{"compound": "N-decorated O vacancy near the interface of amorphous HfO₂ on amorphous InGa₃Zn₂O₈", "system": "1.4 Å into the amorphous InGa3Zn2O8 from interface 1", "method": "r2SCAN meta-GGA", "remark": "one site in one model; shallow levels aren't counted; the passivant doesn't stay bonded at the defect; includes a wider rearrangement of the stack; a more oxidized form may be more stable; its depth differs with its charge", "stable charge state at the a-InGa₃Zn₂O₈ VBM [e]": 5, "defect charge state with the Fermi level at the conduction band edge of amorphous InGa₃Zn₂O₈ [e]": 1}